Calculated properties

* tetragonal lithium zinc orthophosphate (#82): PBEsol lowest optical phonon at the zone centre (negative if imaginary) 166.2 cm⁻¹, mean electronic relative permittivity 2.749, long-wavelength refractive index (mean over directions) 1.658, birefringence (extraordinary less ordinary index) 0.021
* orthorhombic Ag2AlF5 (#71): PET-MAD-S 1.6 (machine-learned potential) lowest optical phonon at the zone centre (negative if imaginary) 80.14 cm⁻¹
* triclinic Hg2AsI2 (#2): r2SCAN+D3(BJ) lowest optical phonon at the zone centre (negative if imaginary) 26.64 cm⁻¹
* tetragonal ordered GaAs0.8Sb0.2 (#82): PET-OMat-S (machine-learned potential) lowest optical phonon at the zone centre (negative if imaginary) 78.29 cm⁻¹, mean lattice thermal conductivity at 300 K 18.12 W/(m K), lattice thermal conductivity across the c axis at 300 K 18.10 W/(m K), lattice thermal conductivity along the c axis at 300 K 18.16 W/(m K), mean lattice thermal conductivity at 300 K with a single isotope of each element 18.40 W/(m K)
* rutile-type zirconium oxide: rigid-ion Morse (force field) lowest optical phonon at the zone centre (negative if imaginary) 145.5 cm⁻¹
* BaAg2GeSSe3 (P1), +2% uniaxial strain along [100]: r2SCAN lowest optical phonon at the zone centre (negative if imaginary) 35.37 cm⁻¹
* rhombohedral Zn2ScAl3O8 (#166): MACE-MPA-0 (machine-learned potential) lowest optical phonon at the zone centre (negative if imaginary) 160.5 cm⁻¹
* NbCdI4 (C2/m): rVV10 lowest optical phonon at the zone centre (negative if imaginary) 42.15 cm⁻¹
* MoRu3Si2 (P4/mmm): r2SCAN lowest optical phonon at the zone centre (negative if imaginary) 77.56 cm⁻¹
* trigonal Hf3TiCN3 (#156): PET-OMat-S (machine-learned potential) lowest optical phonon at the zone centre (negative if imaginary) 77.22 cm⁻¹
* rhombohedral VFeF6 (#148): PBEsol lowest optical phonon at the zone centre (negative if imaginary) 46.54 cm⁻¹
* cubic MoNiAl2 (#225), under biaxial strain of +3% in the (001) plane, other dimensions fixed: HSE03 lowest optical phonon at the zone centre (negative if imaginary) 162.5 cm⁻¹
* tetragonal NbRuNiAl (#119), under an applied pressure of 2 GPa: r2SCAN lowest optical phonon at the zone centre (negative if imaginary) 151.5 cm⁻¹
* monoclinic ordered SrNiRuSi1.5Ge0.5 (#5), (001) plane strained biaxially by -1.5%: r2SCAN lowest optical phonon at the zone centre (negative if imaginary) 119.4 cm⁻¹
* Hf2CSn MAX phase, strained +4.5% in shear between [1-100] and [0001]: r2SCAN lowest optical phonon at the zone centre (negative if imaginary) 48.15 cm⁻¹
* orthorhombic Mo5RuRhAl (#25): PET-OMat-S (machine-learned potential) lowest optical phonon at the zone centre (negative if imaginary) 108.0 cm⁻¹
* tetragonal ZrTa3Si4Te4 (#107), (001) plane strained biaxially by -1.2%: r2SCAN+D3(BJ) lowest optical phonon at the zone centre (negative if imaginary) 72.88 cm⁻¹
* tetragonal Ba2SeH2 (#139), (100) plane strained biaxially by -1%: PET-OMat-S+D3(BJ) (machine-learned potential) lowest optical phonon at the zone centre (negative if imaginary) 70.01 cm⁻¹
* monoclinic Ba2CuAuO4 (#12): CAM-B3LYP lowest optical phonon at the zone centre (negative if imaginary) 43.14 cm⁻¹
* tetragonal Ba2SbZnN (#123): PBEsol lowest optical phonon at the zone centre (negative if imaginary) -28.79 cm⁻¹
* cubic Pd2AgZn (#225), under an applied pressure of 16 GPa: WC lowest optical phonon at the zone centre (negative if imaginary) 170.6 cm⁻¹
* half-Heusler TiPtGe, (001) plane strained biaxially by +1.6%: PET-OMat-S (machine-learned potential) lowest optical phonon at the zone centre (negative if imaginary) 183.7 cm⁻¹
* triclinic NBrCl (#2), under biaxial strain of +2.4% in the (100) plane, other dimensions fixed: r2SCAN+D3(BJ) lowest optical phonon at the zone centre (negative if imaginary) 22.86 cm⁻¹
* TiTaNbRu3 (P4mm): PBEsol lowest optical phonon at the zone centre (negative if imaginary) 81.55 cm⁻¹